First-principles data

| crystal | space group | case | method | remark | surface energy γ [J m⁻²] |
|---|---|---|---|---|---|
| WC-type HfS | P-6m2 | (11-20) surface, 6.7 Å film | r2SCAN+SOC | doubtful: it includes the strain energy of another functional's geometry | 1.95 |
| Nb4CrN5 | I4/m | (001) face, d_slab = 8.6 Å | r2SCAN+rVV10 | - | 1.75 |
| PtAl4Ge | P4/mmm | (101) face, d_slab = 3.4 Å | MS1 | doubtful: it includes the strain energy of another functional's geometry | 1.04 |
| Ca2Rh6B | Fm-3m | (111) surface, 14.0 Å film | DFT-HSE06 | doubtful: it includes the strain energy of another functional's geometry | 1.55 |
| YScAu2Ge2 | P3m1 | (11-20) surface, 8.7 Å film | DFT-PBEsol | - | 1.42 |
| BaZnSn2 | Cmcm | (001) face, d_slab = 7.1 Å | PET-MAD-S 1.6 (machine-learned potential) | - | 0.62 |
| PtNi2Si3 | R3m | (11-20) face, d_slab = 3.7 Å | MS0 | doubtful: it includes the strain energy of another functional's geometry | 1.52 |
| ordered GaAs0.8Sb0.2 | I-4m2 | (100) face, d_slab = 6.1 Å | DFT-r2SCAN | - | 0.71 |